Nd2CN2O2 in P-3m1 | r²SCAN | formation energy -2.30 eV per atom
NaZn2AlSeS3 in Cm | LDA | formation energy -0.98 eV per atom
Mg2ScSn3 intermetallic in Cmmm | r2SCAN+D3(BJ)-ATM | formation energy -0.32 eV per atom
Ta2V4RhNi intermetallic in Pm | r²SCAN | formation energy -0.21 eV per atom
indium aluminum antimonide In3AlSb4 in Amm2 | GGA-PBEsol | formation energy -0.07 eV per atom
Ni7Al3 in C2/m | MACE-MPA-0 (machine-learned potential) | formation energy -0.48 eV per atom
LaRhAsF in P4/nmm | PET-MAD-S 1.6 (machine-learned potential) | formation energy -2.24 eV per atom
strontium tungsten gallium oxide SrWGaO5 in C2/c | HSE06 (remark: doubtful: it includes the strain energy of another functional's geometry) | formation energy -2.29 eV per atom
Cu4ZnCdGe2Se8 in Amm2 | r²SCAN | formation energy -0.42 eV per atom
magnesium zinc oxide MgZn3O4 in C2/m | HSE06 | formation energy -1.84 eV per atom
Ti4HF7 in P-43m | SevenNet-0 (machine-learned potential) | formation energy -2.35 eV per atom
Ag3Au3Cu intermetallic in Imm2 | r²SCAN | formation energy -0.03 eV per atom